First-principles data

| compound | space group | system | theory | remark | result |
|---|---|---|---|---|---|
| rhombohedral Mg5In | R32, #155 | (10-10)-oriented surface, 9.5 Å thick | r2SCAN | - | mean nearest-neighbor separation 3.081 Å; film thickness (nucleus to nucleus) 7.935 Å; minimum atomic pair distance r_min 3.018 Å |
| triclinic Cu4Ge2SeS5 | P1, #1 | - | LDA | doubtful: it includes the strain energy of another functional's geometry | formation enthalpy -0.4 eV atom⁻¹ |
| half-Heusler TiNiSb | - | Pt dopant on a Ni site (Pt_Ni), 1/8 substitution | HSE06 | - | density of electronic states g(E) within roughly 0.4 eV on either side of the Fermi level 0.616 states/eV per atom |
| trigonal TaGe2 | P3212, #153 | - | r2SCAN | - | lattice parameter a 4.970 Å; lattice parameter c 6.745 Å |